Calculated properties

[rev-vdW-DF2//r2SCAN+rVV10] methylated a-SiO2 slab modeling SiOCH, bearing 2.8 Si-CH3 groups and 1.4 OH groups per nm², reaction O-H* + HfCp2Cl2 → O-Hf(C5H5)Cl2* + CpH (HfCp2Cl2 = dichlorobis(cyclopentadienyl)hafnium), 1.45 nm² supercell (remark: r2SCAN+rVV10 missed its lab check on barriers; a lower path may exist; one patch of a glass that a learned potential made; the slab may have a lower form): transition-state energy relative to the adsorbed state = 1.20 eV, apparent activation energy relative to the separated reactants = 0.39 eV
[rev-vdW-DF2//r2SCAN+rVV10] otherwise H-terminated Si(001)-(2×1) with rebonded SB steps, reaction Ge2H6(g) → Ge2H5* + H* (dissociative adsorption) at two neighbouring rebonded atoms at a step's foot (bare Si and bare Si), 4.73 nm² surface cell (remark: r2SCAN+rVV10 missed its lab check on barriers; the saddle may be that of another motion): forward reaction barrier from the adsorbed state = 0.04 eV, TS energy vs. separated reactants = -0.60 eV, reverse reaction barrier = 2.16 eV, overall energy barrier (largest rise from any state to a later one) = 0.04 eV